Simulation summary

[r²SCAN+rVV10] a-GeSe2, reaction Ge-Se + H2S → Ge-SH + H-Se of one molecule with one Ge-Se bond, reacted configuration for one typical 2.39 Å bond, starting first shell of attacked Ge: 4 Se, of departing Se: 2 Ge, starting angle at Se 80° (remark: a learned potential made the glass): r(Ge_attacked–Se_leaving) = 3.76 angstrom, internuclear distance r between the attacked germanium and the sulfur of the attacking molecule = 2.23 angstrom, internuclear distance r from the transferred H to the S of the attacking molecule = 4.52 angstrom, distance between the leaving Se and the transferred H = 1.48 angstrom